Simulation summary

InGa2N3 in P63mc, point defect Mg(Ga) (site 2 of 2), 1 in 12 by PBEsol → computed widest gap near the Fermi level 0.750 eV, computed gap between filled and empty levels 0.000 eV